At the HSE06 level, the N_O defect in wurtzite ZnO (charge +1, spin 1, about C1 symmetry, nucleus: Zn with 3 O at 1.93 to 1.96 Å and 1 N at 2.01 Å, 2.01 Å from the atom with the most spin, mean of 2 alike) (remark: this charge is never the stable one; the isotropic part lacks core polarization) shows an isotropic ⁶⁷Zn hyperfine coupling a of -18.1 MHz and an axial ⁶⁷Zn hyperfine coupling b (A∥ = a + 2b) of 2.37 MHz. At the PBEsol on HSE06 geometries level, the Zn_In defect in InGaZnO4 [P2/m] (Ga and Zn ordered in rows, charge 0, spin 1/2, on the In site with 6 O at a mean 2.19 Å, about C2h symmetry, nucleus: Zn with 6 O at 2.04 to 2.29 Å, part of the defect, 2.04 Å from the atom with the most spin) (remark: the isotropic part lacks core polarization) shows an isotropic ⁶⁷Zn hyperfine coupling a of -32.3 MHz and an axial ⁶⁷Zn hyperfine coupling b (A∥ = a + 2b) of -12.0 MHz.